DFT results

Within PBEsol, Hf2N2O in Cmc21, orthorhombic (remark: doubtful: it includes the strain energy of another functional's geometry) is found to have a ΔE_f of -1.99 eV atom⁻¹.
Within PBE, Co3Mn3AsSbP in P-6, hexagonal (under 7.5 GPa pressure) is found to have a V/N of 12.6 Å^3/atom.
perovskite MgGeO3 in Pnma, orthorhombic (biaxial ε_∥ = +0.5%, (001) plane) was studied in PBEsol, where its electron effective mass equals 0.37 m_0.
Within PBEsol, CoIr2Ru3 in P-3m1, trigonal (uniaxial strain ∥ [0001]: +1.5%) is found to have a net spin moment of 0.22 μB per atom.
Bi4O4TeSe in Cmmm, orthorhombic was studied in LAK (remark: doubtful: it includes the strain energy of another functional's geometry), where its ΔE_f equals -0.99 eV atom⁻¹.
GaAlIn2N4 in Pm, monoclinic was studied in GFN1-xTB (tight binding), where its V/N equals 14.8 Å^3/atom.
ordered In0.6Ga0.4P in I-4m2, tetragonal (uniaxial strain ∥ [100]: +2.4%) was studied in PBE, where its V/N equals 24.4 Å^3/atom.
Within LDA, Ni6PtFe in P4/mmm, tetragonal is found to have a net spin moment of 0.83 μB per atom.
Ag2SrSi2 in I4/mmm, tetragonal (biaxial ε_∥ = +1%, (001) plane) was studied in PBEsol, where its near-Fermi-level density of states (DOS, window half-width ≈ 0.2 eV) equals 0.303 states/eV per atom, its E(ε) − E(0) equals 1.358 meV per atom and its half-trace of the in-plane stress tensor (compression negative) equals 1.156 GPa.
Within LAK, ordered VSe0.5S0.5 in Imm2, orthorhombic (remark: doubtful: it includes the strain energy of another functional's geometry) is found to have a ΔE_f of -0.61 eV atom⁻¹.
Al4Cu3Ti7 in P4mm, tetragonal (biaxial ε_∥ = -1%, (001) plane) was studied in PBE, where its net spin moment equals 0.01 μB per atom.
SnZrCa2O6 in P4/mmm, tetragonal (keeping the Sr2ZrSnO6 lattice) was studied in PBEsol (remark: doubtful), where its orientationally averaged effective hole mass (harmonic average) equals 1.417 m_0.